Calculated properties

- MgAgAs-type ScAuSn, +3% strain along [001], no Poisson relaxation: CHGNet 0.3.0+D3(BJ) (machine-learned potential) energy relative to the unstrained cell 4.815 meV/atom, uniaxial stress, positive in tension 2.300 GPa
- hafnium germanate in P$\bar{4}$m2, tetragonal: PBEsol mean electron mass 0.24 m_e
- ZrTiN2 in C2/m: PBE energy of formation -1.70 eV/atom
- ScGe2SbS5 in P3m1: GLLB-SC mean electron mass 0.75 m_e
- YTiSi in P4/nmm, tetragonal: SevenNet-0 (machine-learned potential) volume 20.7 Å³/atom
- BaTiNi$_2$Sb$_2$ in R3m, rhombohedral, uniaxial strain ε = -1% along [0001]: PBEsol mean transverse strain 0.268 %
- CrNbC$_2$ in P$\bar{6}$m2, hexagonal: r²SCAN density of states within about 0.2 eV of the Fermi level 0.578 states/eV per atom, mean Fermi velocity 3.052 10⁵ m/s
- MoWTe4 in P-6m2: LDA (remark: doubtful) hole mass (harmonic mean over directions) 1.196 m_e